Within PBE0, Sc₃InGa₂N₆ (P2/m) (remark: doubtful: it includes the strain energy of another functional's geometry) is found to have an energy relative to the composition-weighted average of ScInN₂ and ScGaN₂ in their P2/m forms of 31.45 meV/atom.